r2SCAN on r2SCAN+rVV10 geometries run on free-standing Hf0.5Zr0.5O2 slab (parent phase: polar orthorhombic Pca21, orientation: (110), cation layers: 8), c as the polar axis, Hf layers alternating with Zr layers, each surface carrying 1 adsorbed H2O per 37 Å² (remark: not checked against measurements; sensitive to the arrangement of H) finished: absolute electrostatic potential energy difference between the vacuum regions on either side of the slab = 0.01 eV
LDA on r2SCAN+rVV10 geometries run on a free-standing (111) film of 5 cation layers cut from cubic P-43m ZrO2, with 1 HF taken up on each face per 45 Å² cell (remark: not checked against measurements; the film left that phase as it relaxed, and what it became depends on the search; sensitive to the arrangement of H) finished: absolute electrostatic potential energy difference between the vacuum regions on either side of the slab = 0.01 eV
PBEsol on r2SCAN+rVV10 geometries run on m-HfO2 (011) slab in vacuum (P21/c, 8 cation layers), 37 Å² surface cell, 3 HCl added to each of the top and bottom faces (remark: not checked against measurements; some molecules are loosely bound and turn easily; sensitive to the arrangement of H) finished: absolute electrostatic potential energy difference between the vacuum regions on either side of the slab = 0.00 eV